According to HSE, As on N's site in wurtzite AlN (space group P63mc) (charge +1, spin 1/2, about C3v symmetry, nucleus: As with 4 Al at 2.27 to 2.47 Å, part of the defect and with the most spin) (remark: the isotropic part lacks core polarization; in a test radical the isotropic part was over 25% off the all-electron value) has a ⁷⁵As hyperfine principal component A1 (ordered by increasing magnitude) of -213 MHz, an arsenic-75 hyperfine tensor eigenvalue with the middle absolute value of -213 MHz and an arsenic-75 hyperfine tensor eigenvalue with the largest absolute value of 403 MHz.
At the r²SCAN level, H-doped SnO2 (P42/mnm, 2.08% of O sites substituted, 1.1×10²¹ cm⁻³) (neutral dopants in a periodic supercell, undoped r2SCAN lattice parameters, without SOC) (remark: the same calculation in HSE06 missed its lab check) shows a computed Eg(charged) − Eg(neutral) for the undoped host with as many extra electrons in jellium of -0.007 eV, an increase in the absorption threshold energy on adding the same number of electrons to the undoped host in jellium of 1.483 eV, an electron optical effective mass (undoped host, same electron concentration, jellium background) of 0.405 m_e and an intraband plasma frequency of the pure host at equal electron doping with a homogeneous neutralizing background of 1.98 eV.
At the transition-state theory on optB88-vdW//r²SCAN+rVV10 level, the reaction Hf(MeCp)2Me(OMe) → C14H19HfO* + H* (by C-H scission; Hf(MeCp)2Me(OMe) = methoxo(methyl)bis(methylcyclopentadienyl)hafnium) at a full inhibitor layer of 3-hexyne (bound by hexyne → C6H9* + ½ H2; 3.4 per nm²), less one molecule per cell, on W (110), bare (10 Pa gas pressure, 1.48 nm² cell) (remark: not checked against measurements; an unconfirmed saddle; assumes that the H is carried off; with estimated vibrations) shows a log10 of the site-normalised net rate (s⁻¹) at 150 °C, parallel reactions not considered of -3.4, a log10 of the site-normalised net rate (s⁻¹) at 250 °C, parallel reactions not considered of -3.6 and a log10 of the site-normalised net rate (s⁻¹) at 350 °C, parallel reactions not considered of -3.6.
At the r²SCAN+rVV10 level, the reaction CH3* + H* → CH4(g) (recombinative desorption) at two bonded surface atoms (Si-CH3 and Ge-H) on otherwise H-passivated Si(110) surface (surface supercell of 1.25 nm²) shows a zero-point energy difference between transition state and initial state of -0.08 eV and a ZPE contribution to the reaction energy, taken to the separated products of 0.00 eV.
According to r²SCAN, titanium copper phosphide (TiCu2P) (space group I4_1/amd) (r²SCAN geometry) has a ρ₀λ product along a (constant mean free path approximation) of 15.1 ×10⁻¹⁶ Ω m², a ρλ along the c axis at constant λ of 23.5 ×10⁻¹⁶ Ω m² and a ρλ product (constant mean free path, from the direction-averaged conductivity) of 17.1 ×10⁻¹⁶ Ω m².
At the r²SCAN+rVV10 level, a surface Co atom (bonded to 9 Co, and to C of the adsorbate; 0.1 Å above the adsorbate-free surface's top heavy atom; one of 2 alike) beside reacted CoCp2 (split into C10H8Co (on Co) and 2 × H (on Co)) on bare (0001)-oriented cobalt surface (adsorbate coverage of 1.19 per nm²) (remark: other products may be lower) shows a shortest Co-Co bond distance of 2.43 Å, a largest bond length d(Co–Co) of 2.49 Å and a substrate–adsorbate bond distance d(Co–C) of 1.95 Å.
According to r²SCAN, an O atom (neighbours In at 2.08 Å (which has 5 O), In at 2.08 Å (6 O), In at 2.11 Å (5 O); 2.6 Å from the defect) at interstitial H (charge -1; as H on metal; nearest metals In at 1.9 Å, In at 2.0 Å, Ga at 2.6 Å, Ga at 3.1 Å and In at 3.1 Å) in amorphous multicomponent oxide with In, Ga and Zn cations in a mole ratio of 2:2:1 (remark: not checked against measurements; a learned potential made the glass; usually not the lowest form at this charge; without the cell's charged background, about 0.2 eV higher per unit of positive charge; with the core hole its sign may differ) has an O 1s XPS binding energy shift (initial-state approximation) referenced to the mean of all O sites in the defect-free film of -0.34 eV and an initial-state O 1s core-level binding energy shift relative to the same atom in the defect-free structure of -0.48 eV.
At the harmonic transition-state theory on r²SCAN+rVV10//rev-vdW-DF2 level, the decomposition of surface-bound CHCH2CCCHCHC to surface-bound CHCHCCCHCHC and hydrogen adatom on Ir(211) (remark: the same calculation in rev-vdW-DF2 missed its lab check on barriers) shows a log10 of the forward rate constant in s⁻¹ at 200 °C of 6.1, a log10 of the forward rate constant in s⁻¹ at 300 °C of 7.5, a log10 of the forward rate constant in s⁻¹ at 400 °C of 8.5 and a lg(k_rev/s⁻¹) at 300 °C, site-normalised, unit coverages of 2.5.
At the LDA level, polar orthorhombic (Pca21) HfO2 ((011) film, +1% biaxial strain, single domain, axis 1 = long axis, axis 3 ∥ P (fluorite reference)) (remark: not checked against measurements) shows an elastic stiffness C44 of 96 GPa, an elastic stiffness C55 of 96 GPa and an elastic stiffness C66 of 139 GPa.
According to PBE0-D3(BJ)//ωB97X-D3(BJ), the gas-phase dissociation AlMe(NEt2) → AlMe + NEt2 (remark: not checked against measurements) has a BDE at 0 K of 2.35 eV.
According to r²SCAN, t-phase (P42/nmc) ZrO2 with 12.5% Ce substitution on the cation sublattice in a clustered, adjacent-site configuration (Zr28Ce4O64 supercell, cell shape and volume relaxed to zero stress) (remark: the same calculation in r2SCAN+rVV10 missed its lab check) has a mean static dielectric constant at fixed strain of 59.7, a lowest principal static κ at fixed strain of 19.9, an intermediate principal static dielectric constant (strain-clamped) of 79.3 and a largest eigenvalue of the static dielectric tensor at fixed strain of 79.9.
At the r²SCAN level, holes self-trapped as a peroxide in the +2 charge state in amorphous indium gallium oxide (In:Ga atomic ratio 1:5) (within a few Å of a VBM O site, initial bonds: O–Ga 1.84 Å, O–Ga 1.89 Å, O–Ga 1.95 Å) (remark: a learned potential made the glass; not checked against measurements, and a related check on crystals missed; a single hole may be bound too weakly; one site in one model) shows an effective correlation energy U_eff of -0.33 eV.